DFT results

Task: estimate the r²SCAN result for Mo2Pt (C2/m).
Answer: bulk modulus B<sub>0</sub> 280 GPa

Q: What does r²SCAN give for rhombohedral Ni<sub>3</sub>S<sub>8</sub> (R-3)?
A: The average volume per atom is 16 Å³ per atom.

Q: What does r2SCAN+U give for Ag8Mn7PoF48 (P1)?
A: The calculated density is 4.67 g/cm3 and the formation energy with respect to competing phases is 10 meV per atom.

Q: What does r2SCAN+rVV10 give for trigonal KSc<sub>2</sub>AsS<sub>2</sub> (P-3m1)?
A: The G is 42 GPa and the Young's modulus of elasticity is 104 GPa.

Q: What does r²SCAN give for orthorhombic NbV<sub>2</sub>O<sub>6</sub> (Pmn2<sub>1</sub>)?
A: The average volume per atom is 11 Å³ per atom.

Task: estimate the PBEsol result for orthorhombic CaLaGe<sub>3</sub> (Cmcm).
Answer: magnetic moment per atom 0.0 μB per atom

Q: What does DD-RSH-CAM with spin-orbit coupling give for orthorhombic Mg<sub>3</sub>SeS<sub>2</sub> (Immm)?
A: The theoretical E<sub>g</sub>^dir − E<sub>g</sub> (DD-RSH-CAM) is 0.03 eV.

Q: What does r2SCAN+rVV10 give for triclinic ordered TiSnW<sub>0.5</sub>Mo<sub>0.5</sub>O<sub>7</sub> (P-1)?
A: The bulk modulus B<sub>0</sub> is 107 GPa.

Task: estimate the r²SCAN result for a (10-10)-oriented surface of hexagonal ThAl<sub>3</sub> (P6<sub>3</sub>/mmc).
Answer: E<sub>surf</sub> 1.3 J m-2

Task: estimate the r²SCAN result for orthorhombic Hf<sub>3</sub>Sn<sub>7</sub>O<sub>20</sub> (Cmmm).
Answer: G 100 GPa and Young's modulus of elasticity 260 GPa

Q: What does r2SCAN+rVV10 give for the (012) surface of GdBi15Te16Se16 (P1)?
A: The E<sub>surf</sub> is 0.4 J m-2.

Q: What does r²SCAN give for a (1 0 -1)-oriented surface of monoclinic Hf<sub>5</sub>TiC<sub>6</sub> (C2/m)?
A: The E<sub>vac</sub> − E<sub>F</sub> is 4.2 eV.

Q: What does r²SCAN give for a (20-21)-oriented surface of hexagonal CaSe (P6<sub>3</sub>/mmc)?
A: The E<sub>surf</sub> is 0.7 J m-2.

Task: estimate the r²SCAN result for trigonal Sn<sub>5</sub>As<sub>6</sub> (P-3m1).
Answer: average volume per atom 26 Å³ per atom

Q: What does r2SCAN+rVV10 give for orthorhombic K<sub>5</sub>Th<sub>4</sub>Ir<sub>12</sub>Si<sub>12</sub> (Cmmm)?
A: The magnetic moment per atom is 0.0 μB per atom.

Q: What does r²SCAN give for RbTaN2 (Pna21)?
A: The G is 28 GPa and the Young's modulus of elasticity is 71 GPa.

Q: What does r2SCAN-L give for monoclinic Pd<sub>8</sub>CuAg<sub>5</sub>Hg<sub>2</sub> (C2/m)?
A: The magnetic moment per atom is 0.0 μB per atom.

Task: estimate the derived from a search for surface states (r2SCAN+rVV10) result for Cu₂MgSiTe₄ (I4̄2m, no. 121).
Answer: semi-local surface gap normalised to the bulk value, E<sub>g</sub>,surf/E<sub>g</sub>,bulk 97 %

Q: What does r2SCAN+rVV10 give for Sb4Te3Se3 (Cm)?
A: The ΔE for the lowest-energy site swap of two unlike atoms is 0.96 eV.

Q: What does r²SCAN give for a (0 0 1)-oriented surface of triclinic Mo<sub>2</sub>Pd (P-1) (slab: large)?
A: The DFT-r2SCAN adsorption energy of atomic fluorine is -0.08 eV.

Q: What does r2SCAN+rVV10 give for monoclinic Sc<sub>3</sub>SiSe<sub>2</sub> (C2/c)?
A: The average volume per atom is 20 Å³ per atom.

Task: estimate the HSE06 result for orthorhombic Ni<sub>2</sub>PtIrO<sub>8</sub> (Cmm2) (remark: the magnetic order is undecided).
Answer: maximum atomic magnetic moment μ<sub>max</sub> 1.08 Bohr magnetons, μ_0M_s 0.00 T and energy gain of the FM state over the most stable alternative spin configuration -16 meV per magnetic atom

Q: What does r²SCAN give for rhombohedral ZrTe (R-3m) (remark: the magnetic order is undecided)?
A: The maximum atomic magnetic moment μ<sub>max</sub> is 0.34 Bohr magnetons, the μ_0M_s is 0.06 T, the Fermi-level spin polarization magnitude is 49 % and the energy gain of the FM state over the most stable alternative spin configuration is -0.2 meV per magnetic atom.

Q: What does r2SCAN+rVV10 give for a (1 3 0)-oriented surface of tetragonal ordered Sn<sub>0.2</sub>Ge<sub>0.8</sub> (I4<sub>1</sub>/a)?
A: The E<sub>surf</sub> is 1.2 J m-2.